SnTe₂ (P3̄m1); vdW-DF3-opt2; volume: 31.1 Å^3/atom
MgIrGe (Pnma); DFT-r2SCAN; G: 50 GPa; elastic modulus (E): 134 GPa
Sr₄RuO₆ (R3̄c), (112̄0) facet; RPBE; energy of carbon adsorption with the revised Perdew–Burke–Ernzerhof (RPBE) functional: 3.76 eV
Bi2PdO4 (P4/ncc), neutral O vacancy; DFT-r2SCAN; total magnetic moment difference (cell with one vacancy minus perfect cell): 0.00 μ_B
Rb2AgNbS4 (Fddd); an optimally tuned hybrid (PBE-based); tuned fraction of short-range exact exchange: 26.8 %; quadratic spread of the Wannier function used to tune the functional: 2.31 Å²
Cu16Ga15MoSe24S8 (P1); DFT-r2SCAN; G: 33 GPa; elastic modulus (E): 86 GPa
Ca₂Rh₃Si (R3̄m), (101̄1) facet; DFT-r2SCAN (remark: on (10−11), next to Ca and Rh); r²SCAN barrier height Eb for dissociative chemisorption of gaseous N₂: 1.13 eV; dissociation barrier of adsorbed N₂ (r2SCAN): 2.41 eV; energy of the N₂ dissociation transition state with the r2SCAN functional: 1.130 eV; adsorption energy ΔE_ads of N₂ dissociated into neighboring fragments, calculated with r2SCAN: 0.68 eV
HfZr₂C₂ (C2/m), (101̄) facet; DFT-r2SCAN; work function: 3.39 eV